Calculated properties

With r²SCAN+D3(BJ), we obtain for ordered Hf$_{0.25}$Zr$_{0.75}$Br$_2$ (R3m, rhombohedral) (same cell size and shape as HfZr$_3$Cl$_8$) (remark: without LO-TO splitting) an ω$_{max}$(Γ) of 293 cm⁻¹. With HSE06+D3(BJ), we obtain for Zn$_6$Te$_5$S (Cm, monoclinic) (-1% (001) biaxial strain) (remark: without LO-TO splitting) an ω$_{max}$(Γ) of 302 cm⁻¹. Calculations on K$_2$ZnSiS$_4$ (I$\bar{4}$, tetragonal) with PBEsol (remark: without LO-TO splitting) yield an ω$_{max}$(Γ) of 503 cm⁻¹. With PBEsol, we obtain for K2SeI4 (I4/mmm) (+3.38% shear strain between [001] and [110]) (remark: without LO-TO splitting) an ω$_{max}$(Γ) of 156 cm⁻¹. Calculations on As$_3$BN$_4$ (P$\bar{4}$3m, cubic) (same cell size and shape as In$_3$BN$_4$) with HSE06 (remark: without LO-TO splitting) yield an ω$_{max}$(Γ) of 706 cm⁻¹. Calculations on BaGa (R$\bar{3}$m, rhombohedral) with BEEF-vdW (remark: without LO-TO splitting) yield an ω$_{max}$(Γ) of 188 cm⁻¹. With PBEsol, we obtain for Y$_3$Pt$_2$CuAl$_3$ (P$\bar{6}$2m, hexagonal) (remark: without LO-TO splitting) an ω$_{max}$(Γ) of 275 cm⁻¹. Calculations on Hg2Cu3 (C2/m) with r2SCAN (remark: without LO-TO splitting) yield an ω$_{max}$(Γ) of 192 cm⁻¹. With r2SCAN, we obtain for Ra2ZrSnO6 (Fm-3m) (+2% biaxial strain in the (001) plane) (remark: without LO-TO splitting) an ω$_{max}$(Γ) of 713 cm⁻¹. With PBEsol, we obtain for Pt$_2$Al$_3$ (I4/mmm, tetragonal) (same cell size and shape as Co$_2$Al$_3$) (remark: without LO-TO splitting) an ω$_{max}$(Γ) of 451 cm⁻¹. With r²SCAN+D3(BJ), we obtain for Hf2SnSSe5 (P3m1) (remark: without LO-TO splitting) an ω$_{max}$(Γ) of 301 cm⁻¹. With rVV10, we obtain for Sr2SeI2 (P-3m1) (on the lattice of Sr2TeI2) (remark: without LO-TO splitting) an ω$_{max}$(Γ) of 148 cm⁻¹.